transition state of the gas-phase silylation Pt(CH3)2(cod) + SiH4 → Pt(SiH3)(CH3)(cod) + CH4, singlet path, step 2 of 2; cod: 1,5-cyclooctadiene / ωB97X-D3(BJ) / Pt–C separation for the bond that undergoes scission in the reaction 2.26 Å / Mayer bond order of the Pt–C bond broken in the reaction 0.52 / H–Si separation for the bond that undergoes scission in the reaction 2.84 Å / Mayer bond order of the H–Si bond broken in the reaction 0.04 / r(Pt–Si) for the bond made in the reaction 2.38 Å / Mayer bond index of the Pt-Si bond that the reaction creates 0.80
gas-phase insertion Pt(CH3)2(cod) + SiH2 → Pt(SiH2CH3)(CH3)(cod), cod: 1,5-cyclooctadiene / ωB97X-D3(BJ) / internuclear distance R(Pt-C) of the ruptured bond in the reaction product 3.52 Å / Mayer bond order (MBO) of the cleaved Pt–C bond in the product 0.00 / length of the new platinum–silicon bond in the reaction product 2.31 Å / Mayer bond order between the newly bonded Pt and Si atoms in the product 0.93 / length of the new silicon–carbon bond in the reaction product 1.88 Å / Mayer bond order between the newly bonded Si and C atoms in the product 1.10
transition state of the gas-phase ligand exchange Pt(MeCp)(CH3)3 + AlH3 → PtH(CH3)3 + AlH2(MeCp), step 1 of 2 on the singlet surface / ωB97X-D3(BJ) / Pt–C separation for the bond that undergoes scission in the reaction 2.32 Å / Mayer bond order of the Pt–C bond broken in the reaction 0.94 / Al–H separation for the bond that undergoes scission in the reaction 1.59 Å / Mayer bond order of the Al–H bond broken in the reaction 0.82 / r(Pt–H) for the bond made in the reaction 2.66 Å / Mayer bond index of the Pt-H bond that the reaction creates 0.11
gaseous Pt(CO)4, name: tetracarbonylplatinum / ωB97X-D3(BJ) / distance from central Pt to ligand C 1.981 Å / narrowest C–Pt–C angle 109 deg / maximum C-Pt-C angle 110 deg
gas-phase ligand-exchange reaction Pt(CH$_3$)$_2$(CO)$_2$ + BH$_3$ → PtH(CH$_3$)(CO)$_2$ + BH$_2$CH$_3$ / ωB97X-D3(BJ) / R_Pt–C (reacting bond in reactant 1) 2.09 Å / Pt-C Mayer BO (reacting bond, reactant 1) 0.88 / Hirshfeld partial charge on the Pt atom of the first reactant 0.27 e / B–H interatomic distance for the bond undergoing reaction in the second reactant 1.20 Å / second-reactant Mayer bond order for the B–H bond that undergoes reaction 0.98 / Hirshfeld partial charge on the B atom of the second reactant 0.18 e
gas-phase protolysis Pt(CH3)2(cod) + HCOOH → Pt(HCOO)(CH3)(cod) + CH4, cod: 1,5-cyclooctadiene / ωB97X-D3(BJ) / R_Pt–C (reacting bond in reactant 1) 2.06 Å / Pt-C Mayer BO (reacting bond, reactant 1) 0.93 / Hirshfeld partial charge on the Pt atom of the first reactant 0.36 e / H–O interatomic distance for the bond undergoing reaction in the second reactant 0.97 Å / second-reactant Mayer bond order for the H–O bond that undergoes reaction 0.95
gas-phase ligand exchange Pt(CH3)2(cod) + SiH2Cl2 → Pt(CH3)(cod)Cl + SiH2ClCH3, cod: 1,5-cyclooctadiene / ωB97X-D3(BJ) / R_Pt–C (reacting bond in reactant 1) 2.06 Å / Pt-C Mayer BO (reacting bond, reactant 1) 0.93 / Hirshfeld partial charge on the Pt atom of the first reactant 0.36 e / Si–Cl interatomic distance for the bond undergoing reaction in the second reactant 2.04 Å / second-reactant Mayer bond order for the Si–Cl bond that undergoes reaction 1.18 / Hirshfeld partial charge on the Si atom of the second reactant 0.35 e
reactant complex of the gas-phase ligand exchange Pt(MeCp)(CH3)3 + Al(CH3)2Cl → Pt(MeCp)(CH3)2Cl + Al(CH3)3, 2S+1 = 1 / ωB97X-D3(BJ) / Pt–C separation for the bond that undergoes scission in the reaction 2.08 Å / Mayer bond order of the Pt–C bond broken in the reaction 0.94 / Al–Cl separation for the bond that undergoes scission in the reaction 2.18 Å / Mayer bond order of the Al–Cl bond broken in the reaction 0.97 / r(Pt–Cl) for the bond made in the reaction 4.04 Å / Mayer bond index of the Pt-Cl bond that the reaction creates 0.00
product complex of the gas-phase ligand exchange Pt(CH3)2(cod) + BH3 → PtH(CH3)(cod) + BH2CH3, singlet; cod: 1,5-cyclooctadiene / ωB97X-D3(BJ) / Pt–C separation for the bond that undergoes scission in the reaction 3.44 Å / Mayer bond order of the Pt–C bond broken in the reaction 0.00 / B–H separation for the bond that undergoes scission in the reaction 1.32 Å / Mayer bond order of the B–H bond broken in the reaction 0.60 / r(Pt–H) for the bond made in the reaction 1.84 Å / Mayer bond index of the Pt-H bond that the reaction creates 0.35
gas-phase ligand exchange Pt(acac)2 + Al(CH3)3 → Pt(acac)(CH3) + Al(acac)(CH3)2, acac: acetylacetonate / ωB97X-D3(BJ) / length of the new platinum–carbon bond in the first reaction product 2.01 Å / BO_Mayer(Pt–C) of the new bond in product 1 1.01 / partial atomic charge (Hirshfeld) on Pt in product 1 0.35 e / r(Al–O) for the bond formed in the second product 1.85 Å / Al-O Mayer BO (bond formed, product 2) 1.34 / Hirshfeld charge on Al in the second product 0.50 e
the gas-phase insertion Pt(MeCp)(CH3)3 + SiH2 → Pt(SiH2CH3)(MeCp)(CH3)2 / ωB97X-D3(BJ) / internuclear distance R(Pt-C) of the ruptured bond in the reaction product 3.45 Å / Mayer bond order (MBO) of the cleaved Pt–C bond in the product 0.00 / length of the new platinum–silicon bond in the reaction product 2.29 Å / Mayer bond order between the newly bonded Pt and Si atoms in the product 0.93 / length of the new silicon–carbon bond in the reaction product 1.88 Å / Mayer bond order between the newly bonded Si and C atoms in the product 1.10
the reactant complex of the gas-phase ligand exchange Pt(CH3)2(cod) + BH3 → PtH(CH3)(cod) + BH2CH3, singlet; cod: 1,5-cyclooctadiene / ωB97X-D3(BJ) / Pt–C separation for the bond that undergoes scission in the reaction 2.04 Å / Mayer bond order of the Pt–C bond broken in the reaction 1.01 / B–H separation for the bond that undergoes scission in the reaction 1.20 Å / Mayer bond order of the B–H bond broken in the reaction 0.93 / r(Pt–H) for the bond made in the reaction 2.86 Å / Mayer bond index of the Pt-H bond that the reaction creates 0.03